Simulation summary

Calculations on tetragonal silver niobate with LDA (remark: doubtful: it includes the strain energy of another functional's geometry) yield an energy relative to the Cmcm structure of 6.68 meV/atom. Calculations on cubic strontium zirconate with MACE-MPA-0 (machine-learned potential) yield an energy relative to the Cmcm structure of 47.05 meV/atom. With PBE, we obtain for NaOH in P4/nmm an energy relative to the Cmcm structure of 4.97 meV/atom. With SevenNet-l3i5 (machine-learned potential), we obtain for orthorhombic magnesium dititanate in Pmmn an energy relative to the Cmcm structure of 138.6 meV/atom. Calculations on AuO2 in P42/mnm with SevenNet-0 (machine-learned potential) (remark: doubtful: it includes the strain energy of another functional's geometry) yield an energy relative to the Cmcm structure of -92.32 meV/atom. With LDA, we obtain for hexagonal indium(I) iodide in P63/mmc (remark: doubtful: it includes the strain energy of another functional's geometry) an energy relative to the Cmcm structure of 160.0 meV/atom. With GFN1-xTB (tight binding), we obtain for PbSe in Pm-3m an energy relative to the Cmcm structure of 238.2 meV/atom. Calculations on orthorhombic CrHO2 in Pmn21 with PBE+U (remark: not the ground state; doubtful: it includes the strain energy of another functional's geometry) yield an energy relative to the Cmcm structure of -23.01 meV/atom. With LDA, we obtain for CsCl-type TlI in Pm-3m (remark: doubtful: it includes the strain energy of another functional's geometry) an energy relative to the Cmcm structure of 20.28 meV/atom. Calculations on R8 silicon in R-3 with PBEsol (remark: doubtful: it includes the strain energy of another functional's geometry) yield an energy relative to the Cmcm structure of 23.67 meV/atom. With r2SCAN, we obtain for scheelite-type barium tungstate in I41/a (remark: doubtful) an energy relative to the Cmcm structure of -93.01 meV/atom. Calculations on TiFeO3 in R3c with PET-OMat-S (machine-learned potential) yield an energy relative to the Cmcm structure of -101.6 meV/atom.